[RPBE ΔSCF on r2SCAN+rVV10 geometries] Ir(111) (clean surface), Mo atom (in ClMoO2; bonded to 2 O and Cl, and to Ir of the surface) of the adsorbed product of the step MoO2Cl2 → MoO2Cl* + Cl*, surface concentration Γ = 0.98 nm⁻² (remark: its lab check passed, but had no case like this; its calibration, in a metal, may not carry over; the product may have lower forms; less sure for a transition metal in a compound): Mo 3d5/2 binding energy (referenced to the Fermi level, calibrated to one measured line) = 229.48 eV
[HSE06-D3//r2SCAN+rVV10] aniline adsorbed on aminated monoclinic HfO2(001), with 3.8 bridging NH2 and 3.8 bridging OH per nm², molecularly adsorbed at 0.95 per nm² (remark: not checked against measurements; the surface is metastable, as it has a lower form): adsorption energy (negative if bound) = -1.10 eV
[RPBE//rev-vdW-DF2] the reaction NH2* → NH* + H* on Ni-terminated δ-Ni2Si(100) (axes b < a < c): energy barrier for the surface reaction from the adsorbed initial state = 1.65 eV
[LAK on r2SCAN geometries] a-InGaZnO (In:Ga:Zn = 5:1:6), Zn atom (bonded to 4 O; 3.62 Å from the defect) at an O vacancy holding two H (charge +2; as one H on metal and a hydroxyl; the missing O was bonded to 1 In, 1 Ga and 1 Zn; nearest metals Zn at 1.7 Å, Ga at 2.0 Å, In at 2.8 Å, Zn at 3.3 Å and Zn at 3.3 Å) (remark: such values missed their lab check; a learned potential made the glass; the sign means little, as η is near 1): ⁶⁷Zn NMR quadrupolar coupling parameter C_Q = 15.2 MHz